- triclinic CaAl3Ge in P1, Al(Ge)^{×}, 25-atom cell, from the pure elements: optB88-vdW (remark: doubtful: it includes the strain energy of another functional's geometry) formation enthalpy 0.0 eV
- Rh3Cu4 in I4/mmm, Ag substituting for Rh (next to 8 Cu and 4 Rh), 6.67% Ag: rev-vdW-DF2 near-Fermi-level density of states (DOS, window half-width ≈ 0.4 eV) 0.908 states/eV per atom
- tetragonal Sr4Au2N in I4/mmm, V(Sr)^{×} (10-fold site), 35-atom cell, from the pure elements: DFT-HSE06 (remark: doubtful: it includes the strain energy of another functional's geometry) formation enthalpy 1.8 eV
- orthorhombic Pt2Pd4B in Fddd: DFT-r2SCAN near-Fermi-level density of states (DOS, window half-width ≈ 0.4 eV) 0.914 states/eV per atom